Relaxed structures from a DFT study of an N vacancy near the interface of HfO2 on GaN(0001)

They can include metastable forms and reference structures, such as a clean host or a free molecule. Learned potentials proposed many of the starting structures, and made any amorphous part.

A reaction's end (Ga75H5Hf36N74O73, charge +2), relaxed in r2SCAN:
263
Lattice="11.4785 0 0 -0.4415 11.47 0 0.3635 -0.1144 23.3649" pbc="T T T"
N 6.721 0.419 0.077
N 8.95 2.604 0.077
N 5.778 3.378 0.08
N 2.568 3.973 0.108
N 10.981 4.724 0.142
N 4.897 6.377 0.113
N 1.838 7.026 0.133
N 10.255 7.874 0.1
N 1 10.253 0.119
N 0.569 1.59 0.177
N 7 8.635 0.203
N 4.17 9.347 0.21
N 8.011 5.637 0.263
N 9.328 10.928 0.319
N 3.672 0.98 0.362
Ga 4.371 4.568 0.708
Ga 0.563 8.43 0.675
Ga 8.814 9.079 0.693
Ga 2.809 10.597 0.741
Ga 8.483 0.849 0.769
Ga 10.733 2.912 0.8
Ga 7.548 3.788 0.768
Ga 1.262 5.259 0.776
Ga 9.837 6.104 0.803
Ga 5.845 10.081 0.828
Ga 5.397 1.628 0.86
Ga 2.247 2.201 0.882
Ga 6.631 6.859 0.932
Ga 3.564 7.606 0.863
Ga -0.342 11.391 0.97
N 8.471 0.762 2.746
N 4.445 4.573 2.718
N 0.518 8.391 2.728
N 8.879 9.14 2.714
N 5.385 1.541 2.799
N 2.27 2.254 2.828
N 10.678 3.003 2.783
N 7.578 3.815 2.75
N 1.359 5.308 2.753
N 9.776 6.095 2.772
N 6.67 6.855 2.844
N 3.59 7.62 2.805
N 5.831 9.976 2.793
N 2.744 10.672 2.751
N -0.378 11.42 2.877
Ga 1.822 7.082 3.335
Ga 10.202 7.888 3.319
Ga 6.716 0.274 3.415
Ga 3.619 0.986 3.391
Ga 0.505 1.754 3.448
Ga 8.903 2.535 3.395
Ga 5.8 3.335 3.38
Ga 2.702 4.053 3.389
Ga 11.084 4.797 3.393
Ga 8.018 5.583 3.416
Ga 4.896 6.329 3.413
Ga 7.129 8.665 3.395
Ga 4.067 9.418 3.382
Ga 0.996 10.169 3.361
Ga 9.305 10.915 3.395
N 5.806 3.311 5.344
N 6.707 0.238 5.366
N 3.606 0.99 5.354
N 0.498 1.758 5.4
N 8.902 2.524 5.369
N 2.705 4.064 5.36
N 11.092 4.817 5.372
N 8.017 5.593 5.38
N 4.914 6.353 5.371
N 1.833 7.096 5.356
N 10.207 7.879 5.359
N 7.138 8.645 5.367
N 4.053 9.403 5.354
N 0.963 10.177 5.375
N 9.326 10.921 5.364
Ga 0.507 8.383 5.661
Ga 11.523 -0.025 5.98
Ga 8.462 0.739 6.007
Ga 5.379 1.514 5.957
Ga 2.278 2.267 5.97
Ga 10.656 3.037 6.022
Ga 7.574 3.798 5.982
Ga 4.478 4.569 5.981
Ga 1.373 5.314 5.995
Ga 9.778 6.088 5.997
Ga 6.681 6.868 5.997
Ga 3.604 7.632 5.983
Ga 8.885 9.158 6.009
Ga 5.816 9.924 5.987
Ga 2.747 10.68 5.975
N 11.53 -0.039 7.943
N 5.387 1.491 7.902
N 2.274 2.268 7.921
N 7.584 3.787 7.939
N 4.484 4.572 7.929
N 5.801 9.915 7.944
N 2.723 10.668 7.93
N 8.473 0.713 7.966
N 10.668 3.047 8.002
N 1.365 5.348 7.971
N 9.781 6.096 7.976
N 6.677 6.875 7.969
N 3.575 7.634 7.953
N 8.902 9.156 7.982
H 0.657 8.379 8.13
Ga 3.632 1.02 8.538
Ga 5.803 3.27 8.535
Ga 6.694 0.22 8.593
Ga 0.528 1.766 8.601
Ga 8.888 2.496 8.59
Ga 2.735 4.037 8.553
Ga 7.97 5.562 8.591
Ga 4.914 6.342 8.604
Ga 7.088 8.665 8.649
Ga 4.054 9.411 8.608
Ga 0.992 10.333 8.621
Ga 11.093 4.831 8.664
Ga 1.911 7.043 8.662
Ga 9.344 10.934 8.669
Ga 9.939 7.8 8.77
N 6.695 0.198 10.534
N 3.636 0.999 10.454
N 5.807 3.253 10.456
N 2.758 4.03 10.483
N 7.978 5.579 10.535
N 0.933 10.183 10.5
N 0.559 1.75 10.564
N 8.887 2.474 10.552
N 4.873 6.351 10.562
N 1.793 7.112 10.586
N 10.179 7.867 10.638
N 7.118 8.675 10.596
N 4.03 9.408 10.551
N 9.37 10.925 10.623
N 11.101 4.846 10.664
Ga 2.365 2.256 11.143
Ga 10.664 3.01 11.091
Ga 7.54 3.768 11.067
Ga 4.522 4.521 11.141
Ga 0.47 8.44 11.142
Ga 2.727 10.715 11.107
Ga 8.428 0.67 11.198
Ga 5.391 1.492 11.165
Ga 1.465 5.255 11.17
Ga 6.665 6.886 11.163
Ga 3.577 7.654 11.22
Ga 11.564 -0.019 11.287
Ga 9.691 6.076 11.346
Ga 5.768 9.944 11.293
Ga 8.856 9.171 11.394
O 10.588 2.791 12.931
O 7.514 3.663 12.923
O 2.077 5.274 12.949
H 8.871 9.225 12.936
O 2.483 11.028 12.866
O 5.347 1.281 12.958
O 2.491 2.384 13.019
O 4.812 4.222 12.953
O 6.408 6.893 12.989
O 0.616 8.62 12.99
O 0.318 0.079 13.134
O 8.294 0.605 13.109
O 9.225 6.231 13.092
O 3.382 7.867 13.079
O 5.622 9.92 13.136
Hf 8.81 2.462 13.934
Hf 1.527 7.042 13.912
Hf 0.691 1.939 14.009
Hf 6.47 5.098 14.106
Hf 3.912 0.83 14.179
Hf 5.137 8.037 14.2
Hf 3.374 4.35 14.369
Hf 1.224 10.197 14.357
O 4.718 6.032 14.621
O 11.436 5.975 14.676
Hf 6.88 11.083 14.671
Hf 9.432 6.189 15.041
O 6.821 8.999 14.97
O 8.92 4.11 15.07
O 1.874 0.802 15.156
O 1.489 3.421 15.194
O 3.083 10.445 15.163
O 10.456 1.85 15.376
O 2.424 5.923 15.43
O 5.554 0.399 15.549
O 7.749 1.695 15.537
O 3.971 2.538 15.457
O 1.446 8.288 15.48
O 7.434 6.337 15.587
O 6.025 4.096 15.78
O 11.322 10.165 15.809
O 8.552 10.719 15.873
O 4.293 8.377 16.116
O 9.698 7.938 16.24
Hf 0.702 4.947 16.334
Hf 10.706 0.178 16.689
Hf 6.004 2.225 16.717
Hf 7.831 8.828 16.658
Hf 9.364 3.143 16.929
O 9.995 5.258 16.859
Hf 4.19 10.388 16.858
Hf 2.986 7.126 17.019
Hf 2.52 2.213 17.058
O 6.243 10.184 17.109
Hf 0.002 8.597 17.197
O 4.652 5.861 17.314
O 2.437 4.353 17.36
Hf 6.676 5.466 17.431
O 0.731 6.599 17.514
O 0.844 1.198 17.555
O 7.531 3.454 17.597
O 11.397 3.598 17.609
O 3.553 0.516 17.708
O 6.884 7.511 17.917
O 2.069 8.911 17.862
O 9.796 1.436 18.051
O 4.428 2.829 18.107
O 10.647 10.211 18.205
O 6.124 0.925 18.356
O 8.209 9.576 18.658
Hf 3.83 4.727 18.804
O 8.43 5.813 18.803
O 4.441 9.834 18.842
Hf 10.406 5.632 18.863
O 3.073 6.724 19.083
O 10.448 7.664 19.122
Hf 6.392 10.574 19.149
Hf 11.526 2.262 19.195
O 2.135 2.723 19.32
O 5.868 4.853 19.255
Hf 4.324 1.141 19.631
O 10.058 3.723 19.62
Hf 7.921 7.593 19.713
Hf 2.863 8.943 19.716
Hf 9.648 10.484 19.956
O 11.406 0.571 20.322
O 2.358 10.74 20.349
O 8.364 0.17 20.425
O 6.45 8.931 20.435
O 5.713 0.052 20.74
O 5.538 2.506 20.699
O 1.347 5.131 20.717
O 1.355 7.915 20.842
O 3.894 4.705 20.958
O 9.042 8.751 21.005
O 10.058 5.905 21.067
O 4.004 7.934 21.128
Hf 6.151 4.41 21.164
O 6.897 6.464 21.174
O 2.953 1.497 21.339
O 11.666 2.865 21.285
O 7.928 3.418 21.267
Hf 10.846 7.839 21.289
O 11.17 9.871 21.253
Hf 2.135 3.354 21.424
Hf 2.633 6.445 21.4
Hf 7.09 1.334 21.485
Hf 1.445 -0.046 21.609
Hf 9.977 3.929 21.653
Hf 5.789 8.028 22.043
H 8.269 5.76 22.636
H 3.988 0.976 22.708
H 9.801 10.82 22.672

A reaction's end (Ga75H5Hf36N74O73, charge +2), relaxed in r2SCAN:
263
Lattice="11.4785 0 0 -0.4415 11.47 0 0.3635 -0.1144 23.3649" pbc="T T T"
N 6.727 0.409 0.08
N 8.95 2.594 0.064
N 5.792 3.354 0.074
N 2.572 3.97 0.137
N 4.912 6.367 0.097
N 10.255 7.875 0.083
N 1.008 10.25 0.106
N 0.57 1.568 0.163
N 10.996 4.724 0.191
N 1.846 7.016 0.152
N 7.009 8.628 0.204
N 4.181 9.343 0.205
N 8.015 5.627 0.252
N 9.336 10.919 0.325
N 3.685 0.959 0.355
Ga 4.394 4.559 0.683
Ga 0.559 8.433 0.656
Ga 8.821 9.074 0.704
Ga 2.811 10.58 0.747
Ga 8.488 0.838 0.769
Ga 10.736 2.888 0.775
Ga 7.555 3.778 0.767
Ga 1.275 5.258 0.791
Ga 9.832 6.119 0.788
Ga 3.585 7.601 0.846
Ga 5.853 10.073 0.83
Ga 5.404 1.611 0.866
Ga 2.253 2.17 0.852
Ga 6.639 6.854 0.927
Ga -0.332 11.372 0.977
N 8.475 0.751 2.746
N 7.595 3.809 2.749
N 4.488 4.568 2.689
N 0.504 8.408 2.682
N 8.891 9.13 2.724
N 5.388 1.531 2.804
N 2.274 2.212 2.797
N 10.675 2.966 2.759
N 9.761 6.115 2.758
N 6.672 6.851 2.841
N 3.614 7.622 2.786
N 5.841 9.969 2.794
N 2.74 10.649 2.757
N 1.372 5.309 2.868
N -0.37 11.407 2.883
Ga 2.779 3.978 3.295
Ga 11.003 4.766 3.303
Ga 1.831 7.18 3.284
Ga 6.723 0.264 3.422
Ga 3.625 0.956 3.396
Ga 0.51 1.736 3.449
Ga 8.903 2.515 3.402
Ga 5.823 3.321 3.385
Ga 8.013 5.584 3.422
Ga 4.903 6.326 3.412
Ga 10.227 7.894 3.36
Ga 7.139 8.659 3.402
Ga 4.081 9.416 3.391
Ga 0.99 10.146 3.404
Ga 9.311 10.906 3.403
N 5.814 3.306 5.346
N 2.755 4.016 5.294
N 11.063 4.798 5.323
Ga 1.398 5.304 5.265
N 1.837 7.141 5.314
N 6.71 0.234 5.369
N 3.607 0.981 5.355
N 0.503 1.754 5.398
N 8.91 2.521 5.374
N 8.023 5.59 5.383
N 4.913 6.348 5.367
N 10.235 7.875 5.375
N 7.144 8.64 5.369
N 4.058 9.396 5.358
N 0.962 10.149 5.393
N 9.331 10.917 5.367
Ga 8.467 0.732 6.014
Ga 5.38 1.507 5.965
Ga 2.278 2.251 5.978
Ga 10.665 3.027 6.036
Ga 7.582 3.796 5.993
Ga 4.491 4.57 5.986
Ga 9.783 6.094 6.012
Ga 6.683 6.867 6.007
Ga 3.605 7.626 5.999
Ga 0.51 8.375 5.95
Ga 8.895 9.149 6.021
Ga 5.821 9.918 5.996
Ga 2.743 10.669 5.99
Ga 11.091 11.431 5.994
H 1.173 5.387 7.221
N 5.379 1.491 7.907
N 2.269 2.282 7.922
N 7.581 3.795 7.946
N 4.471 4.575 7.927
N 5.808 9.91 7.948
N 2.714 10.669 7.939
N 8.47 0.713 7.968
N 10.668 3.047 8.012
N 9.777 6.094 7.985
N 6.654 6.875 7.971
N 3.541 7.636 7.96
N 8.912 9.146 7.988
N 11.098 11.427 7.952
N 1.337 5.375 8.22
Ga 3.617 1.01 8.543
Ga 5.799 3.272 8.538
Ga 6.689 0.217 8.594
Ga 0.531 1.749 8.613
Ga 8.88 2.493 8.595
Ga 2.748 4.031 8.59
Ga 7.965 5.585 8.597
Ga 4.878 6.354 8.611
Ga 4.054 9.414 8.605
Ga 0.959 10.205 8.586
Ga 1.773 7.241 8.655
Ga 10.105 7.842 8.715
Ga 7.111 8.658 8.651
Ga 9.348 10.928 8.664
Ga 11.014 4.816 8.753
N 6.69 0.203 10.535
N 3.628 1.007 10.457
N 5.798 3.26 10.458
N 2.753 4.035 10.508
N 7.965 5.586 10.539
N 0.924 10.185 10.499
N 0.554 1.759 10.575
N 8.881 2.478 10.558
N 4.859 6.358 10.568
N 1.777 7.138 10.613
N 10.177 7.872 10.632
N 7.11 8.68 10.596
N 4.025 9.416 10.551
N 9.366 10.932 10.62
N 11.078 4.848 10.719
Ga 10.654 3.006 11.114
Ga 7.533 3.776 11.066
Ga 2.71 10.718 11.097
Ga 8.424 0.67 11.197
Ga 5.384 1.496 11.163
Ga 2.36 2.26 11.156
Ga 4.518 4.53 11.152
Ga 1.46 5.28 11.174
Ga 6.652 6.895 11.16
Ga 3.561 7.665 11.219
Ga 0.451 8.456 11.173
Ga 11.563 -0.019 11.281
Ga 5.761 9.948 11.29
Ga 9.67 6.103 11.352
Ga 8.855 9.169 11.377
O 7.507 3.67 12.923
H 8.864 9.231 12.922
O 2.482 11.032 12.865
O 5.348 1.292 12.958
O 2.491 2.384 13.032
O 10.58 2.79 12.95
O 4.814 4.231 12.963
O 2.078 5.284 12.959
O 6.393 6.903 12.989
O 0.599 8.636 13.023
O 0.319 0.088 13.137
O 8.289 0.613 13.11
O 9.195 6.246 13.1
O 3.375 7.883 13.087
O 5.618 9.933 13.137
Hf 8.798 2.47 13.936
Hf 1.528 7.053 13.915
Hf 0.687 1.942 14.015
Hf 6.471 5.112 14.103
Hf 3.91 0.837 14.171
Hf 5.129 8.047 14.2
Hf 3.375 4.363 14.375
Hf 1.222 10.207 14.362
O 4.713 6.043 14.628
O 11.429 5.986 14.676
Hf 6.873 11.088 14.663
Hf 9.425 6.202 15.042
O 6.815 9.009 14.97
O 8.904 4.121 15.069
O 1.872 0.812 15.17
O 1.484 3.427 15.201
O 3.083 10.454 15.165
O 10.45 1.861 15.388
O 2.417 5.933 15.44
O 5.553 0.408 15.548
O 7.744 1.705 15.543
O 3.972 2.544 15.459
O 1.448 8.294 15.495
O 7.426 6.352 15.591
O 6.018 4.109 15.781
O 11.32 10.175 15.817
O 8.549 10.728 15.872
O 4.289 8.388 16.125
O 9.694 7.95 16.243
Hf 0.694 4.957 16.332
Hf 10.698 0.187 16.691
Hf 5.997 2.235 16.712
Hf 7.827 8.839 16.654
Hf 9.353 3.15 16.927
O 9.984 5.266 16.854
Hf 4.191 10.402 16.857
Hf 2.518 2.216 17.048
Hf 2.978 7.142 17.022
O 6.243 10.194 17.111
Hf -0.002 8.605 17.197
O 4.643 5.87 17.318
O 2.428 4.352 17.36
Hf 6.67 5.476 17.426
O 0.718 6.602 17.522
O 0.835 1.22 17.559
O 7.522 3.462 17.598
O 11.381 3.627 17.631
O 3.543 0.52 17.712
O 6.884 7.521 17.918
O 2.058 8.916 17.878
O 9.791 1.445 18.057
O 4.417 2.833 18.109
O 10.648 10.221 18.212
O 6.112 0.93 18.354
O 8.211 9.59 18.655
Hf 3.82 4.731 18.8
O 8.426 5.813 18.802
O 4.441 9.842 18.844
Hf 10.403 5.626 18.857
O 3.064 6.728 19.092
O 10.427 7.661 19.124
Hf 6.393 10.585 19.148
Hf 11.519 2.272 19.198
O 2.122 2.747 19.337
O 5.86 4.86 19.252
Hf 4.32 1.144 19.631
O 10.04 3.723 19.629
Hf 7.935 7.602 19.701
Hf 2.866 8.958 19.722
Hf 9.644 10.501 19.958
O 11.404 0.586 20.331
O 2.367 10.761 20.346
O 8.359 0.186 20.426
O 6.457 8.941 20.43
O 5.711 0.061 20.744
O 5.536 2.515 20.697
O 1.334 5.148 20.733
O 1.357 7.931 20.855
O 3.885 4.71 20.961
O 9.042 8.767 21.005
O 10.058 5.906 21.072
O 4.009 7.941 21.13
Hf 6.148 4.42 21.15
O 6.907 6.471 21.163
O 11.173 9.88 21.246
O 2.952 1.511 21.349
O 11.658 2.883 21.297
O 7.923 3.429 21.262
Hf 10.842 7.847 21.276
Hf 2.127 3.363 21.416
Hf 2.634 6.454 21.393
Hf 7.084 1.345 21.492
Hf 1.445 -0.038 21.61
Hf 9.958 3.936 21.648
Hf 5.803 8.032 22.03
H 8.259 5.754 22.627
H 4.015 0.941 22.7
H 9.81 10.805 22.678

A reaction's end (Ga75H5Hf36N74O73, charge +2), relaxed in HSE06:
263
Lattice="11.4785 0 0 -0.4415 11.47 0 0.3635 -0.1144 23.3649" pbc="T T T"
N 6.722 0.423 0.087
N 8.952 2.604 0.093
N 5.778 3.384 0.089
N 2.57 3.977 0.118
N 4.894 6.388 0.129
N 10.255 7.874 0.107
N 0.997 10.255 0.133
N 0.571 1.593 0.196
N 10.979 4.722 0.159
N 1.84 7.028 0.155
N 6.999 8.636 0.212
N 4.17 9.349 0.224
N 8.009 5.639 0.273
N 9.33 10.929 0.331
N 3.669 0.984 0.365
Ga 4.372 4.573 0.715
Ga 0.56 8.43 0.683
Ga 8.816 9.08 0.701
Ga 2.807 10.602 0.749
Ga 8.485 0.849 0.782
Ga 10.733 2.912 0.816
Ga 7.548 3.79 0.774
Ga 1.262 5.258 0.786
Ga 9.834 6.105 0.81
Ga 5.845 10.082 0.836
Ga 5.394 1.631 0.863
Ga 2.248 2.204 0.893
Ga 6.632 6.861 0.941
Ga 3.564 7.612 0.88
Ga -0.341 11.392 0.98
N 4.445 4.576 2.724
N 0.517 8.393 2.74
N 8.878 9.142 2.721
N 8.471 0.764 2.755
N 5.384 1.543 2.802
N 2.271 2.257 2.836
N 10.678 3.004 2.795
N 7.577 3.816 2.756
N 1.358 5.308 2.762
N 9.775 6.097 2.779
N 3.589 7.622 2.818
N 5.831 9.979 2.799
N 2.743 10.675 2.758
N 6.67 6.857 2.852
N -0.377 11.422 2.886
Ga 1.822 7.082 3.34
Ga 10.2 7.889 3.323
Ga 6.715 0.277 3.418
Ga 3.619 0.988 3.395
Ga 8.902 2.537 3.399
Ga 5.799 3.337 3.382
Ga 2.703 4.055 3.393
Ga 11.083 4.798 3.397
Ga 8.017 5.585 3.419
Ga 4.896 6.331 3.418
Ga 7.128 8.667 3.398
Ga 4.067 9.421 3.386
Ga 0.996 10.171 3.366
Ga 9.305 10.916 3.399
Ga 0.506 1.756 3.453
N 5.806 3.312 5.346
N 6.706 0.24 5.368
N 3.606 0.991 5.356
N 0.499 1.76 5.403
N 8.901 2.526 5.372
N 2.706 4.066 5.364
N 11.092 4.819 5.375
N 8.016 5.594 5.382
N 4.914 6.354 5.375
N 1.832 7.098 5.36
N 10.207 7.881 5.36
N 7.137 8.648 5.369
N 4.052 9.405 5.357
N 0.963 10.177 5.379
N 9.326 10.923 5.366
Ga 0.506 8.384 5.656
Ga 11.524 -0.024 5.976
Ga 8.461 0.741 6.005
Ga 5.379 1.516 5.957
Ga 2.279 2.268 5.968
Ga 10.655 3.039 6.02
Ga 7.573 3.8 5.982
Ga 4.478 4.571 5.981
Ga 1.373 5.315 5.993
Ga 9.778 6.089 5.996
Ga 6.682 6.869 5.996
Ga 3.604 7.633 5.981
Ga 8.884 9.159 6.007
Ga 5.816 9.926 5.986
Ga 2.747 10.682 5.974
N 11.531 -0.035 7.939
N 5.388 1.493 7.901
N 2.275 2.268 7.919
N 7.583 3.79 7.938
N 4.485 4.573 7.929
N 5.8 9.916 7.942
N 2.724 10.67 7.929
N 8.473 0.716 7.963
N 10.666 3.05 7.999
N 1.366 5.347 7.968
N 9.782 6.099 7.973
N 6.679 6.876 7.966
N 3.576 7.636 7.951
N 8.902 9.158 7.979
H 0.628 8.367 8.116
Ga 3.635 1.022 8.535
Ga 5.804 3.272 8.533
Ga 2.735 4.037 8.547
Ga 6.693 0.221 8.587
Ga 0.527 1.771 8.593
Ga 8.887 2.499 8.584
Ga 7.972 5.565 8.586
Ga 4.917 6.344 8.598
Ga 7.09 8.666 8.641
Ga 4.055 9.412 8.606
Ga 0.996 10.353 8.621
Ga 11.093 4.834 8.658
Ga 1.919 7.035 8.659
Ga 9.344 10.936 8.66
Ga 9.948 7.804 8.757
N 3.635 1.001 10.449
N 6.696 0.197 10.527
N 8.887 2.477 10.546
N 5.808 3.253 10.454
N 2.756 4.032 10.476
N 7.98 5.582 10.529
N 4.03 9.41 10.547
N 0.935 10.187 10.493
N 0.56 1.753 10.553
N 4.874 6.352 10.554
N 1.796 7.114 10.576
N 10.186 7.87 10.623
N 7.119 8.672 10.586
N 9.373 10.928 10.611
N 11.102 4.847 10.653
Ga 2.364 2.259 11.133
Ga 10.664 3.011 11.079
Ga 7.541 3.772 11.061
Ga 4.521 4.522 11.13
Ga 0.474 8.443 11.132
Ga 2.728 10.717 11.105
Ga 8.43 0.671 11.184
Ga 5.391 1.49 11.161
Ga 1.464 5.259 11.159
Ga 6.665 6.886 11.157
Ga 3.578 7.654 11.213
Ga 11.565 -0.015 11.276
Ga 9.695 6.082 11.332
Ga 5.771 9.942 11.282
Ga 8.86 9.171 11.373
O 10.588 2.777 12.916
O 7.516 3.673 12.919
O 4.793 4.222 12.945
O 2.061 5.281 12.942
H 8.872 9.229 12.92
O 2.486 11.027 12.864
O 5.343 1.269 12.951
O 2.481 2.389 13.009
O 6.404 6.883 12.984
O 0.631 8.62 12.977
O 0.323 0.082 13.121
O 8.297 0.606 13.092
O 9.255 6.245 13.08
O 3.39 7.861 13.072
O 5.637 9.91 13.127
Hf 8.811 2.462 13.92
Hf 1.53 7.047 13.912
Hf 0.689 1.939 14.001
Hf 6.444 5.089 14.1
Hf 3.911 0.827 14.178
Hf 5.142 8.034 14.196
Hf 1.221 10.204 14.349
Hf 3.354 4.347 14.357
O 4.709 6.029 14.615
Hf 6.877 11.085 14.647
O 11.439 5.987 14.685
Hf 9.431 6.192 15.028
O 6.815 9.006 14.98
O 1.871 0.804 15.143
O 8.961 4.1 15.055
O 1.48 3.425 15.188
O 3.077 10.456 15.164
O 10.454 1.846 15.366
O 3.962 2.533 15.45
O 2.421 5.923 15.424
O 5.557 0.389 15.548
O 7.737 1.695 15.508
O 1.436 8.3 15.471
O 7.432 6.297 15.562
O 6.012 4.086 15.779
O 11.319 10.171 15.802
O 8.54 10.734 15.873
O 4.281 8.377 16.106
O 9.69 7.943 16.232
Hf 0.702 4.954 16.333
Hf 10.712 0.184 16.688
Hf 6.015 2.221 16.713
Hf 7.838 8.861 16.666
Hf 9.376 3.15 16.91
O 9.988 5.27 16.854
Hf 4.185 10.382 16.859
Hf 2.985 7.119 17.022
Hf 2.531 2.215 17.056
O 6.231 10.171 17.131
Hf 0.003 8.592 17.178
O 2.443 4.349 17.347
O 4.654 5.865 17.324
Hf 6.677 5.462 17.42
O 0.843 1.221 17.547
O 0.747 6.605 17.495
O 7.54 3.451 17.574
O 11.381 3.626 17.628
O 3.55 0.515 17.713
O 6.911 7.5 17.895
O 2.074 8.898 17.863
O 9.805 1.451 18.038
O 4.425 2.819 18.107
O 10.633 10.205 18.191
O 6.121 0.919 18.356
O 8.202 9.571 18.669
Hf 3.832 4.721 18.804
O 8.418 5.8 18.818
Hf 10.383 5.62 18.865
O 4.425 9.849 18.851
O 3.067 6.71 19.09
O 10.468 7.647 19.122
Hf 11.526 2.266 19.198
O 5.87 4.837 19.245
Hf 6.385 10.566 19.162
O 2.124 2.759 19.329
Hf 4.342 1.13 19.625
O 10.066 3.722 19.644
Hf 7.904 7.587 19.715
Hf 2.86 8.926 19.722
Hf 9.65 10.475 19.954
O 11.414 0.559 20.305
O 8.368 0.161 20.429
O 6.441 8.912 20.433
O 2.348 10.711 20.368
O 5.726 0.051 20.742
O 5.552 2.494 20.702
O 1.348 5.127 20.791
O 1.362 7.904 20.862
O 3.903 4.699 20.955
O 9.045 8.732 20.99
O 10.063 5.899 21.071
O 4.004 7.931 21.138
Hf 6.161 4.396 21.15
O 6.885 6.457 21.182
O 2.952 1.482 21.327
O 11.67 2.845 21.294
O 7.935 3.404 21.282
Hf 10.848 7.828 21.286
O 11.157 9.868 21.261
Hf 2.137 3.345 21.428
Hf 2.644 6.439 21.427
Hf 7.103 1.33 21.491
Hf 1.442 -0.054 21.607
Hf 9.993 3.925 21.67
Hf 5.785 8.022 22.056
H 8.265 5.759 22.648
H 3.975 0.981 22.713
H 9.806 10.818 22.688
